DFT results

* tetragonal Ba2O4Sb (I4/mmm): PBEsol volume per atom 17 A^3/atom